First-principles data

compound; symmetry; case; method; surface energy [J/m²]
ordered GaSb₀.₂As₀.₈(10-1) slab; No. 4; -; r2SCAN+rVV10; 0.72
ordered Hf₁.₅Zr₀.₅O₃(110) slab; No. 35; -; DFT-LDA; 2.10
strontium gallium niobium oxide (Sr₂GaNbO₆); No. 87; (001) surface; r2SCAN meta-GGA; 1.28
Ba15AgW7ReO40; Cm; (201) surface; r2SCAN meta-GGA; 0.55
magnesium gallium tin arsenide (MgGa₂SnAs₄); No. 121; (001) surface; r2SCAN+rVV10; 0.92
Na₃Ba₄CuTe₄F₄(102) slab; No. 111; -; r2SCAN+rVV10; 0.54
Pt2Zn; P2/m; (11-5) surface; r2SCAN meta-GGA; 1.53
Y₂I₂Cl(201) slab; No. 12; -; r2SCAN+rVV10; 0.16